DFT results

When the (Hf_{Ga} + Va_{O}) complex in β-Ga2O3 (on the Ga site with 6 O neighbours at a mean 2.00 Å and the O site with 3 Ga neighbours at a mean 1.87 Å, net spin 1 μB at charge +2 and 0 μB at charge +1, in a metastable form at charge +2) is calculated with HISS + one-dimensional multiphonon theory with HSE06 coupling (remark: one charge is never the lowest (negative U); the pair isn't bound at some charges; the host also self-traps holes; the repulsion is overstated; such values missed their lab check badly, and real capture can be far faster), the direct nonradiative multiphonon hole capture cross section at room temperature, initial charge state +1 is 1.9e-21 cm². When interstitial H next to interstitial O in monoclinic HfO2 (space group P21/c) (net spin 0 μB at charge +1 and 1 μB at charge 0, in a metastable form at charge 0) is calculated with HISS + one-dimensional multiphonon theory with HSE06 coupling (remark: a lower electronic state was found; one charge is never the lowest (negative U); from an extrapolated curve; other routes probably dominate; such values missed their lab check badly, and real capture can be far faster), the direct multiphonon electron capture cross-section at room temperature, charge state +1 is 4.6e-15 cm². We ran DD-r²SCAN + one-dimensional multiphonon theory with HSE06 coupling on the (Mg_{Si} + Li_{i}) complex in α-quartz SiO2 (net spin 1 μB at charge 0 and 0 μB at charge -1) (remark: from an extrapolated curve; other routes probably dominate; such values missed their lab check badly, and real capture can be far faster) and found that its direct nonradiative multiphonon hole capture cross section at room temperature, initial charge state -1 is 3.4e-20 cm². We ran HSE06 + one-dimensional multiphonon theory on the (Mn_{Ga} + S_{N}) complex in wurtzite GaN (space group #186) (net spin 4 μB at charge +1 and 5 μB at charge 0, in a metastable form at charge +1) (remark: the carrier changes its orbital on the way; from an extrapolated curve; such values missed their lab check badly, and real capture can be far faster) and found that its direct nonradiative multiphonon hole capture cross section at room temperature, initial charge state 0 is 3.5e-15 cm², its direct nonradiative multiphonon hole capture cross section at T = 150 K, initial charge state 0 is 3.3e-15 cm², its direct nonradiative multiphonon hole capture cross section at T = 450 K, initial charge state 0 is 4.2e-15 cm², its hole capture coefficient C_p at room temperature by direct multiphonon capture, initial charge state 0 is 3.5e-08 cm³/s and its apparent activation energy E_σ for hole capture at charge 0, from the cross-section near 300 K is 0.01 eV. When the (S_{Si} + S_{Si}) complex in c-Si (net spin 1 μB at charge +1 and 0 μB at charge 0) is calculated with HISS + one-dimensional multiphonon theory with HSE06 coupling (remark: depends on the cell's size; from an extrapolated curve; other routes probably dominate; such values missed their lab check badly, and real capture can be far faster), the direct multiphonon electron capture cross-section at room temperature, charge state +1 is 5.4e-15 cm². We ran r²SCAN + one-dimensional multiphonon theory with HSE06 coupling on the (Sc_{Si} + Va_{C}) complex in 4H-SiC (on the hexagonal site of C and the quasi-cubic site of Si, net spin 1 μB at charge 0 and 0 μB at charge -1) (remark: the spin is unsure; from an extrapolated curve; other routes probably dominate; such values missed their lab check badly, and real capture can be far faster) and found that its direct nonradiative multiphonon hole capture cross section at room temperature, initial charge state -1 is 3e-22 cm². When the (C_{Al} + Va_{O}) complex in α-Al2O3 (net spin 1 μB at charge 0 and 2 μB at charge -1) is calculated with HSE06 + one-dimensional multiphonon theory (remark: it has rearranged away from the named sites; one charge is never the lowest (negative U); the same atoms are lower as another defect; the carrier changes its orbital on the way; one vibration describes it poorly; from an extrapolated curve; such values missed their lab check badly, and real capture can be far faster), the direct multiphonon electron capture cross-section at room temperature, charge state 0 is 1e-14 cm², the direct multiphonon electron capture cross-section at 150 K, charge state 0 is 1.2e-14 cm², the direct multiphonon electron capture cross-section at 450 K, charge state 0 is 1.1e-14 cm², the direct multiphonon electron capture coefficient at room temperature for the defect in charge state 0 is 1.9e-07 cm³/s and the apparent activation energy for thermally activated electron capture, from σ_n(T) near 300 K, capture at charge 0 is 0.00 eV. When the (Va_{In} + F_{i}) complex in bixbyite In2O3 (space group #206) (on the In site with 6 O neighbours at a mean 2.19 Å, net spin 2 μB at charge 0 and 1 μB at charge -1) is calculated with HISS + one-dimensional multiphonon theory with HSE06 coupling (remark: the same atoms are lower as another defect; one charge is never the lowest (negative U); the host also self-traps holes; from an extrapolated curve; other routes probably dominate; such values missed their lab check badly, and real capture can be far faster), the direct nonradiative multiphonon hole capture cross section at room temperature, initial charge state -1 is 4.8e-16 cm².